monoclinic ZrO2 in #14, C_{O}–H_{i} pair, charge 0, spin 1/2, on the O site with 3 Zr at a mean 2.09 Å, about C1 symmetry, nucleus: Zr with 6 O at 2.04 to 2.29 Å and 1 C at 2.33 Å, 2.33 Å from the atom with the most spin by r2SCAN on HSE06 geometries (remark: this charge is never the stable one; the isotropic part is numerically unsure by about 3 MHz; the isotropic part lacks core polarization; in a test radical the isotropic part was over 25% off the all-electron value) → a_iso(⁹¹Zr) -34.8 MHz